DFT results

1. Y3GaSi3 (Imm2), (100) surface, 9.7 Å film: r2SCAN+SOC density of states within about 0.2 eV of the Fermi level 0.590 states/eV per atom
2. Hf2TiSe4Te2 (Cm, no. 8), freestanding sheet, N = 2 layers: r2SCAN+rVV10 density of states within about 0.2 eV of the Fermi level 0.210 states/eV per atom